Crystal & Theory & Adatom–Rh bond length (shortest) at the most stable site [Å] & Elevation above the unadsorbed surface's outermost atom at the energetically lowest site [Å] & Bader charge q in the most favorable site [e] & Size of the adatom's Hirshfeld spin moment at its lowest-energy binding site [μB] \\
\hline
a single Ag adatom on Rh(110) & DFT-PBEsol & 2.72 & 1.47 & 0.03 & 0.00 \\